rev-vdW-DF2//r2SCAN+rVV10 predicts that CH₄ adsorbed on zb-ZnS(110) with one H₂S per top-layer Zn, 1/3 dissociated into SH and H (coverage 0.82 × 10¹⁴ cm⁻², molecular state) (remark: not checked against measurements) has an E_ad (negative values indicate attraction to the surface) of -0.15 eV.

r2SCAN on HSE06 geometries predicts that substitutional bismuth paired with substitutional selenium in Si (charge 0, spin 1/2, about C3v symmetry, nucleus: Si with 4 Si at 2.36 to 2.37 Å, 5.81 Å from the atom with the most spin, mean of 6 alike) (remark: probably depends on the cell's size; the isotropic part lacks core polarization) has an A_iso(²⁹Si) of -19.5 MHz and an anisotropic ²⁹Si hyperfine constant b (A∥ = a + 2b) of -0.48 MHz.

LAK on r2SCAN geometries predicts that a Zn atom (neighbours O at 1.99, 2.01 and 2.12 Å; H at 1.87 Å; nearest metal Zn at 2.64 Å; 1.87 Å from the defect) at an O vacancy with one H 2.1 Å away (charge -1; as H on metal; the missing O was bonded to 2 In and 2 Zn; the metals nearest to the vacant site are In at 1.4 Å, Zn at 2.2 Å, Zn at 2.6 Å, Zn at 2.7 Å and In at 2.7 Å) in amorphous In-Ga-Zn oxide (In:Ga:Zn = 5:1:6) (remark: such values missed their lab check; a learned potential made the glass; the structure isn't a minimum in HSE06; it may ionize in a larger cell; metals trap two of the electrons, and in HSE06 such forms are almost never as stable as charge +1) has an electric quadrupole interaction constant C_Q(⁶⁷Zn) of -18.3 MHz and a quadrupolar asymmetry parameter η_Q of 0.38.

PBEsol predicts that the band of the bend of NH bonded to two Si (mixed with the wag of NH2 bonded to Si; torsion of NH2 bonded to Si; the lower in wavenumber of 2 such; one mode per cell) at the reacting site after the step Mo(CO)6 → Mo(CO)5* + CO on β-Si₃N₄(0001) with 6.0 NH₂/nm² and 6.0 NH/nm² (simulation cell of 1.5 nm²) (remark: such values missed their lab check in r2SCAN+rVV10; the product may have lower forms; less sure, as it couples to atoms that were held) has a harmonic frequency of 732 cm⁻¹.